Calculated properties

Calculations on the gas-phase dissociative ionization e⁻ + Zr(OMe)4(NCMe) → Zr(OMe)3(NCMe)⁺ + OCH3 + 2 e⁻ (NCMe: acetonitrile) with ωB97M-V//ωB97X-D3(BJ) (remark: not checked against measurements) yield a thermodynamic energy threshold E$_{thr}$ at 0 K of 8.74 eV.
Calculations on the gas-phase dissociative ionization e⁻ + Mg(EtCp)(NH2) → Mg(EtCp)⁺ + NH2 + 2 e⁻ with B2GP-PLYP-D3(BJ)//ωB97X-D3(BJ) (remark: not checked against measurements) yield a thermodynamic energy threshold E$_{thr}$ at 0 K of 9.98 eV.
With ωB97M-V//ωB97X-D3(BJ), we obtain for the gas-phase dissociative ionization e⁻ + ScCp2H → ScCpH⁺ + Cp + 2 e⁻ (remark: not checked against measurements) a thermodynamic energy threshold E$_{thr}$ at 0 K of 10.26 eV.
Calculations on the gas-phase ion-pair formation e⁻ + Ni(CO)(PH3) → Ni(PH3)⁻ (as loosely held pieces) + CO⁺ + e⁻ with PBE0-D3(BJ)//ωB97X-D3(BJ) (remark: not checked against measurements; the double hybrid and the other functionals disagree) yield a thermodynamic energy threshold E$_{thr}$ at 0 K of 15.67 eV.
Calculations on the gas-phase dissociative ionization e⁻ + VHEt3 → VHEt2⁺ (rearranged) + C2H5 + 2 e⁻ with ωB97M-V//ωB97X-D3(BJ) (remark: not checked against measurements; unsure, as CCSD(T) disagrees; a ground state's spin is unsure) yield a thermodynamic energy threshold E$_{thr}$ at 0 K of 8.30 eV.
With PBE0-D3(BJ)//ωB97X-D3(BJ), we obtain for the gas-phase dissociative ionization e⁻ + SbH2(OSiMe3) → SbH2 + OSiMe3⁺ (rearranged) + 2 e⁻ (remark: not checked against measurements) a thermodynamic energy threshold E$_{thr}$ at 0 K of 9.30 eV.
Calculations on the gas-phase dissociative electron attachment e⁻ + AlMe2(NC4H8) → AlMe(NC4H8) + CH3⁻ (ligand: pyrrolidino) with PBE0-D3(BJ)//ωB97X-D3(BJ) (remark: not checked against measurements) yield a thermodynamic energy threshold E$_{thr}$ at 0 K of 3.50 eV.
Calculations on the gas-phase dissociative ionization e⁻ + RuH(hfac)(CO)2 → RuH(CO)2⁺ + hfac + 2 e⁻ (hfac: hexafluoroacetylacetonato) with PBE0-D3(BJ)//ωB97X-D3(BJ) (remark: not checked against measurements) yield a thermodynamic energy threshold E$_{thr}$ at 0 K of 12.16 eV.
With CCSD(T)//ωB97X-D3(BJ), we obtain for electron-induced charge-separating dissociation of the isolated AlCl3(pyridine) complex into AlCl3⁻ and pyridine⁺, with the electron scattered (py: pyridine) (remark: not checked against measurements) a thermodynamic energy threshold E$_{thr}$ at 0 K of 9.63 eV.
Calculations on the gas-phase dissociative electron attachment e⁻ + CoF(iPr-amd) → CoF + iPr-amd⁻ (iPr-amd: N,N'-diisopropylacetamidinato) with r²SCAN-D4//ωB97X-D3(BJ) (remark: not checked against measurements; a ground state's spin is unsure) yield a thermodynamic energy threshold E$_{thr}$ at 0 K of 2.22 eV.
Calculations on the gas-phase dissociative electron attachment e⁻ + SbCl2(NHtBu) → SbCl2 + NHtBu⁻ with ωB97M-V//ωB97X-D3(BJ) (remark: not checked against measurements) yield a thermodynamic energy threshold E$_{thr}$ at 0 K of 1.96 eV.
With r²SCAN-D4//ωB97X-D3(BJ), we obtain for the gas-phase dissociative electron attachment e⁻ + ScCp2(SiH3) → ScCp2⁻ + SiH3 (remark: not checked against measurements; a ground state's spin is unsure) a thermodynamic energy threshold E$_{thr}$ at 0 K of 2.12 eV.